Calculated properties

| Crystal | Symmetry | System | Theory | Remark | Result |
|---|---|---|---|---|---|
| CaCu2GeS4 | I222 | - | DFT-HSE06 | - | Debye temperature derived from elastic moduli 267.6 K |
| TiAuGa | F-43m | on the lattice of HfAuGa | evGW@r²SCAN | - | theoretical smallest direct gap 1.495 eV |
| β-Al2TiO5 | - | -1.2% axial strain in the [010] direction | MACE-MPA-0 (machine-learned potential) | - | strain energy per atom 1.330 meV per atom; tension-positive uniaxial stress -3.388 GPa |
| Ga3Al3P2Bi4 | P3m1 | - | DFT-r2SCAN | - | atomic volume 28 Å³/atom |
| NbCoGe | F-43m | - | DFT-PBEsol | - | static dielectric constant ε0 33 |
| ordered Cd0.75Zn0.25Te | Amm2 | -3% axial strain in the [100] direction | PET-OMat-S+D3(BJ) (machine-learned potential) | - | lowest zone-center optical phonon frequency (negative if imaginary) 18.18 cm^-1 |
| spinel MgIn2O4 | - | - | G0W0+BSE | - | refractive index at 589 nm including excitonic effects 1.996 |
| LaTaO4 | C2/c | - | DFT-r2SCAN | - | theoretical energy band gap 4.6 eV |
| Mg2ZnN2 | C2/m | - | optB88-vdW | - | atomic volume 14 Å³/atom |
| TiAl3-type VPd3 | - | -1% equibiaxial strain in (001) | optB88-vdW | - | density of states N(E) averaged over approximately EF ± 0.2 eV 0.848 states/eV per atom; mean Fermi speed 2.996 10⁵ m/s; spin polarization around the Fermi energy 30.37 %; highest spin moment of any atom 0.574 Bohr magnetons |
| Fe3GaAl2 | P4/mmm | - | PET-OMat-S (machine-learned potential) | - | atomic volume 12 Å³/atom |
| BeCd3SeTe3 | R3m | - | DFT-r2SCAN | - | theoretical smallest direct gap 1.033 eV |
| MgYPdAg | F-43m | - | DFT-r2SCAN | - | stiffness matrix element C44 15.68 GPa; ν_VRH 0.400; longitudinal wave speed cL in a polycrystal 3.961 km s⁻¹; isotropic aggregate VS 1.616 km s⁻¹; Debye temperature derived from elastic moduli 200.7 K |
| As2S2Se | R-3m | - | rev-vdW-DF2 | doubtful | harmonic mean of the directional hole effective masses 0.436 m0 |
| Tl2WO4 | I-42m | - | HSE12 | - | electron effective mass 0.60 m0 |
| LaPdGe2Si | I4mm | +1% equibiaxial strain in (100) | HISS | - | atomic volume 19 Å³/atom |
| SiC | I212121 | +1% equibiaxial strain in (001) | DFT-r2SCAN | - | largest Si–ligand distance in the first coordination shell 2.229 Å; perpendicular strain ε⊥ along the (001) normal -0.745 % |
| RbScO2 | P63/mmc | at 3 GPa | DFT-HSE06 | - | theoretical smallest direct gap 5.596 eV |
| TlGeSbCl6 | P312 | - | WC | - | ΔEf -0.9 eV per atom |
| CH5NO2 | Pc | at 4 GPa | rVV10 | without LO-TO splitting | ω_max(Γ) 3199 cm^-1 |
| Sr2Au2ZnSi5 | Amm2 | - | PET-OMat-S (machine-learned potential) | - | modulus of rigidity (Hill average) 29.15 GPa; VRH Young's modulus 76.77 GPa; frequency of the highest optical mode at Γ in the computed cell 346.2 cm^-1; ΔH_mix relative to SrAuZn3 (I4mm) and SrAuSi3 (I4mm) 19.45 meV per atom; ν_VRH 0.317; longitudinal wave speed cL in a polycrystal 4.127 km s⁻¹ |
| Zn2In3 | P-3m1 | - | N12 | - | density of states N(E) averaged over approximately EF ± 0.2 eV 0.417 states/eV per atom |
| ordered Na0.5K0.5TaS2 | P-3m1 | - | DFT-r2SCAN | - | atomic volume 19 Å³/atom |
| IrAg2In3 | P2/m | - | DFT-PBEsol | - | atomic volume 19 Å³/atom |